Calculated properties

Formula & Symmetry & Theory & K_0 [GPa] \\
\hline
Ni2Pt3Mn2 & Cm & MACE-MPA-0 (machine-learned potential) & 179 \\